DFT results

Crystal	Symmetry	Case	Functional	Remark	Result	expt.
B2 Ca1 O6 Ti1	R-3, No. 148	temperature: 300	Boltzmann equation in PET-MAD, on a structure that the potential relaxed and DFT didn't	-	mean lattice thermal conductivity at 300 K by the Boltzmann equation in a learned potential 8.74 W/(m K); lattice thermal conductivity in its best direction at 300 K by the Boltzmann equation in a learned potential 9.81 W/(m K); lattice thermal conductivity in its worst direction at 300 K by the Boltzmann equation in a learned potential 6.59 W/(m K); ratio of the best direction's lattice thermal conductivity to the worst's at 300 K by the Boltzmann equation in a learned potential 1.49; mean lattice thermal conductivity with one isotope of each element at 300 K by the Boltzmann equation in a learned potential 8.86 W/(m K); mean width of the phonons, as a share of their frequency, at 300 K by the Boltzmann equation in a learned potential 1.49 %	-
Ga4 Hg1 Sb4 Te1	R3m, No. 160	temperature: 300	Boltzmann equation in PET-MAD, on a structure that the potential relaxed and DFT didn't	-	mean lattice thermal conductivity at 300 K by the Boltzmann equation in a learned potential 4.24 W/(m K); lattice thermal conductivity in its best direction at 300 K by the Boltzmann equation in a learned potential 5.36 W/(m K); lattice thermal conductivity in its worst direction at 300 K by the Boltzmann equation in a learned potential 2.01 W/(m K); ratio of the best direction's lattice thermal conductivity to the worst's at 300 K by the Boltzmann equation in a learned potential 2.66; mean lattice thermal conductivity with one isotope of each element at 300 K by the Boltzmann equation in a learned potential 4.30 W/(m K); mean width of the phonons, as a share of their frequency, at 300 K by the Boltzmann equation in a learned potential 1.57 %	-
gallium chromium oxide Ga4Cr2O9	C2/m, No. 12	temperature: 300	Boltzmann equation in PET-OMat, on a structure that the potential relaxed and DFT didn't	-	mean lattice thermal conductivity at 300 K by the Boltzmann equation in a learned potential 16.60 W/(m K); lattice thermal conductivity in its best direction at 300 K by the Boltzmann equation in a learned potential 18.93 W/(m K); lattice thermal conductivity in its worst direction at 300 K by the Boltzmann equation in a learned potential 13.60 W/(m K); ratio of the best direction's lattice thermal conductivity to the worst's at 300 K by the Boltzmann equation in a learned potential 1.39; mean lattice thermal conductivity with one isotope of each element at 300 K by the Boltzmann equation in a learned potential 16.79 W/(m K); mean width of the phonons, as a share of their frequency, at 300 K by the Boltzmann equation in a learned potential 0.85 %	-
titanium(IV) carbonate	Pa-3, No. 205	temperature: 300	Boltzmann equation in PET-MAD, on a structure that the potential relaxed and DFT didn't	-	mean lattice thermal conductivity at 300 K by the Boltzmann equation in a learned potential 1.45 W/(m K); lattice thermal conductivity in its best direction at 300 K by the Boltzmann equation in a learned potential 1.45 W/(m K); lattice thermal conductivity in its worst direction at 300 K by the Boltzmann equation in a learned potential 1.45 W/(m K); ratio of the best direction's lattice thermal conductivity to the worst's at 300 K by the Boltzmann equation in a learned potential 1.00; mean lattice thermal conductivity with one isotope of each element at 300 K by the Boltzmann equation in a learned potential 1.45 W/(m K); mean width of the phonons, as a share of their frequency, at 300 K by the Boltzmann equation in a learned potential 7.20 %	-
barium tantalum oxide Ba3Ta2O7	I4/mmm, No. 139	temperature: 300	Boltzmann equation in PET-MAD, on a structure that the potential relaxed and DFT didn't	without scattering by electrons; metallic, and in good metals electrons carry most of the heat; the lattice part leaves out scattering by electrons, so may be too high	mean lattice thermal conductivity at 300 K by the Boltzmann equation in a learned potential 6.87 W/(m K); lattice thermal conductivity in its best direction at 300 K by the Boltzmann equation in a learned potential 8.24 W/(m K); lattice thermal conductivity in its worst direction at 300 K by the Boltzmann equation in a learned potential 4.12 W/(m K); ratio of the best direction's lattice thermal conductivity to the worst's at 300 K by the Boltzmann equation in a learned potential 2.00; mean lattice thermal conductivity with one isotope of each element at 300 K by the Boltzmann equation in a learned potential 6.90 W/(m K); lattice thermal conductivity along a at 300 K by the Boltzmann equation in a learned potential 8.24 W/(m K)	-
Mg4 Se1 Te3	P-4m2, No. 115	temperature: 300	Boltzmann equation in PET-MAD, on a structure that the potential relaxed and DFT didn't	-	mean lattice thermal conductivity at 300 K by the Boltzmann equation in a learned potential 11.72 W/(m K); lattice thermal conductivity in its best direction at 300 K by the Boltzmann equation in a learned potential 12.09 W/(m K); lattice thermal conductivity in its worst direction at 300 K by the Boltzmann equation in a learned potential 10.99 W/(m K); ratio of the best direction's lattice thermal conductivity to the worst's at 300 K by the Boltzmann equation in a learned potential 1.10; mean lattice thermal conductivity with one isotope of each element at 300 K by the Boltzmann equation in a learned potential 12.36 W/(m K); mean width of the phonons, as a share of their frequency, at 300 K by the Boltzmann equation in a learned potential 0.73 %	-
lutetium orthotantalate	P2/c, No. 13	temperature: 300	Boltzmann equation in PET-MAD, on a structure that the potential relaxed and DFT didn't	-	mean lattice thermal conductivity at 300 K by the Boltzmann equation in a learned potential 5.42 W/(m K); lattice thermal conductivity in its best direction at 300 K by the Boltzmann equation in a learned potential 6.73 W/(m K); lattice thermal conductivity in its worst direction at 300 K by the Boltzmann equation in a learned potential 3.43 W/(m K); ratio of the best direction's lattice thermal conductivity to the worst's at 300 K by the Boltzmann equation in a learned potential 1.96; mean lattice thermal conductivity with one isotope of each element at 300 K by the Boltzmann equation in a learned potential 5.42 W/(m K); mean width of the phonons, as a share of their frequency, at 300 K by the Boltzmann equation in a learned potential 2.22 %	-
dibismuth tetroxide	C2/c, No. 15	temperature: 300	Boltzmann equation in PET-MAD, on a structure that the potential relaxed and DFT didn't	-	mean lattice thermal conductivity at 300 K by the Boltzmann equation in a learned potential 4.48 W/(m K); lattice thermal conductivity in its best direction at 300 K by the Boltzmann equation in a learned potential 5.99 W/(m K); lattice thermal conductivity in its worst direction at 300 K by the Boltzmann equation in a learned potential 3.44 W/(m K); ratio of the best direction's lattice thermal conductivity to the worst's at 300 K by the Boltzmann equation in a learned potential 1.74; mean lattice thermal conductivity with one isotope of each element at 300 K by the Boltzmann equation in a learned potential 4.49 W/(m K); mean width of the phonons, as a share of their frequency, at 300 K by the Boltzmann equation in a learned potential 2.13 %	-
B4C	Cm	temperature: 300	Boltzmann equation in PET-OMAD, on a structure that the potential relaxed and DFT didn't	-	mean lattice thermal conductivity at 300 K by the Boltzmann equation in a learned potential 103.46 W/(m K); lattice thermal conductivity in its best direction at 300 K by the Boltzmann equation in a learned potential 109.10 W/(m K); lattice thermal conductivity in its worst direction at 300 K by the Boltzmann equation in a learned potential 98.71 W/(m K); ratio of the best direction's lattice thermal conductivity to the worst's at 300 K by the Boltzmann equation in a learned potential 1.11; mean lattice thermal conductivity with one isotope of each element at 300 K by the Boltzmann equation in a learned potential 116.98 W/(m K); mean width of the phonons, as a share of their frequency, at 300 K by the Boltzmann equation in a learned potential 0.23 %	B4C (rhombohedral, R-3m): thermal conductivity = 29 W/(m K) (293 K)
ZnPS3	R-3	temperature: 300	Boltzmann equation in PET-MAD, on a structure that the potential relaxed and DFT didn't	-	mean lattice thermal conductivity at 300 K by the Boltzmann equation in a learned potential 1.15 W/(m K); mean lattice thermal conductivity with one isotope of each element at 300 K by the Boltzmann equation in a learned potential 1.16 W/(m K); mean width of the phonons, as a share of their frequency, at 300 K by the Boltzmann equation in a learned potential 6.98 %; share of the lattice thermal conductivity that is tunnelling between modes at 300 K by the Boltzmann equation in a learned potential 17.74 %; share of the heat-carrying phonons' scattering that is by four-phonon collisions at 300 K by the Boltzmann equation in a learned potential 9.3 %; free path beyond which half of the heat is carried at 300 K by the Boltzmann equation in a learned potential 11.0 nm	-
Sr7Sn(BO3)6	R-3	temperature: 300	Boltzmann equation in PET-MAD, on a structure that the potential relaxed and DFT didn't	-	mean lattice thermal conductivity at 300 K by the Boltzmann equation in a learned potential 1.23 W/(m K); lattice thermal conductivity in its best direction at 300 K by the Boltzmann equation in a learned potential 1.36 W/(m K); lattice thermal conductivity in its worst direction at 300 K by the Boltzmann equation in a learned potential 1.16 W/(m K); ratio of the best direction's lattice thermal conductivity to the worst's at 300 K by the Boltzmann equation in a learned potential 1.17; mean lattice thermal conductivity with one isotope of each element at 300 K by the Boltzmann equation in a learned potential 1.23 W/(m K); mean width of the phonons, as a share of their frequency, at 300 K by the Boltzmann equation in a learned potential 4.08 %	-
AgGa3As2Se2	P-4m2	temperature: 300, grain: 20	Boltzmann equation in PET-MAD, on a structure that the potential relaxed and DFT didn't	-	mean lattice thermal conductivity at 300 K by the Boltzmann equation in a learned potential 2.85 W/(m K); mean lattice thermal conductivity with one isotope of each element at 300 K by the Boltzmann equation in a learned potential 2.88 W/(m K); mean width of the phonons, as a share of their frequency, at 300 K by the Boltzmann equation in a learned potential 2.17 %; share of the lattice thermal conductivity that is tunnelling between modes at 300 K by the Boltzmann equation in a learned potential 3.86 %; share of the heat-carrying phonons' scattering that is by four-phonon collisions at 300 K by the Boltzmann equation in a learned potential 19.2 %; free path beyond which half of the heat is carried at 300 K by the Boltzmann equation in a learned potential 16.6 nm	-
Al4 As4 Cd1 S1	R3m, No. 160	temperature: 300	Boltzmann equation in PET-MAD, on a structure that the potential relaxed and DFT didn't	-	mean lattice thermal conductivity at 300 K by the Boltzmann equation in a learned potential 20.57 W/(m K); lattice thermal conductivity in its best direction at 300 K by the Boltzmann equation in a learned potential 26.45 W/(m K); lattice thermal conductivity in its worst direction at 300 K by the Boltzmann equation in a learned potential 8.81 W/(m K); ratio of the best direction's lattice thermal conductivity to the worst's at 300 K by the Boltzmann equation in a learned potential 3.00; mean lattice thermal conductivity with one isotope of each element at 300 K by the Boltzmann equation in a learned potential 20.87 W/(m K); mean width of the phonons, as a share of their frequency, at 300 K by the Boltzmann equation in a learned potential 0.50 %	-
Bi2 Cd1 O9 Sb2	P2/c, No. 13	temperature: 300	Boltzmann equation in PET-MAD, on a structure that the potential relaxed and DFT didn't	-	mean lattice thermal conductivity at 300 K by the Boltzmann equation in a learned potential 1.55 W/(m K); lattice thermal conductivity in its best direction at 300 K by the Boltzmann equation in a learned potential 1.66 W/(m K); lattice thermal conductivity in its worst direction at 300 K by the Boltzmann equation in a learned potential 1.46 W/(m K); ratio of the best direction's lattice thermal conductivity to the worst's at 300 K by the Boltzmann equation in a learned potential 1.13; mean lattice thermal conductivity with one isotope of each element at 300 K by the Boltzmann equation in a learned potential 1.55 W/(m K); mean width of the phonons, as a share of their frequency, at 300 K by the Boltzmann equation in a learned potential 3.21 %	-
cesium zinc sulfide Cs2Zn3S4	Ibam, No. 72	temperature: 300	Boltzmann equation in PET-MAD, on a structure that the potential relaxed and DFT didn't	-	mean lattice thermal conductivity at 300 K by the Boltzmann equation in a learned potential 1.19 W/(m K); lattice thermal conductivity in its best direction at 300 K by the Boltzmann equation in a learned potential 1.42 W/(m K); lattice thermal conductivity in its worst direction at 300 K by the Boltzmann equation in a learned potential 0.91 W/(m K); ratio of the best direction's lattice thermal conductivity to the worst's at 300 K by the Boltzmann equation in a learned potential 1.57; mean lattice thermal conductivity with one isotope of each element at 300 K by the Boltzmann equation in a learned potential 1.20 W/(m K); mean width of the phonons, as a share of their frequency, at 300 K by the Boltzmann equation in a learned potential 3.64 %	-
MgCd2O3	Cmc21	temperature: 300	Boltzmann equation in PET-MAD, on a structure that the potential relaxed and DFT didn't	-	mean lattice thermal conductivity at 300 K by the Boltzmann equation in a learned potential 7.91 W/(m K); lattice thermal conductivity in its best direction at 300 K by the Boltzmann equation in a learned potential 10.68 W/(m K); lattice thermal conductivity in its worst direction at 300 K by the Boltzmann equation in a learned potential 5.83 W/(m K); ratio of the best direction's lattice thermal conductivity to the worst's at 300 K by the Boltzmann equation in a learned potential 1.83; mean lattice thermal conductivity with one isotope of each element at 300 K by the Boltzmann equation in a learned potential 8.15 W/(m K); mean width of the phonons, as a share of their frequency, at 300 K by the Boltzmann equation in a learned potential 1.39 %	-